1. hydroxylated w-ZnO(0001) with a bridging OH coverage of 5.6 nm⁻², surface Zn atom (bonded to 3 O, and to N of the adsorbate; 1.0 Å below the adsorbate-free surface's top heavy atom) beside the adsorbed product of the step O-H* + Ta(NMe2)5 → O-Ta(NMe2)4* + HNMe2, areal coverage of 0.92 per square nanometer: r2SCAN ΔSCF on r2SCAN+rVV10 geometries (remark: its lab check passed, but had no case like this; the slab has an unscreened polarization field; the slab's own field lowers the top's lines by roughly 0.2 eV against the substrate's; the product may have lower forms) core-level Zn 2p3/2 binding-energy shift (relative to the substrate's own line) 0.01 eV, initial-state part of the Zn 2p3/2 shift (relative to the substrate's own line) 0.01 eV